First-principles data

| crystal | space group | functional | remark | highest zone-center phonon [cm-1] |
|---|---|---|---|---|
| YPt3B2 | P6/mmm | DFT (PBEsol) | without LO-TO splitting | 565 |
| CaZn2O3 | P3m1 | DFT (PBEsol) | without LO-TO splitting | 584 |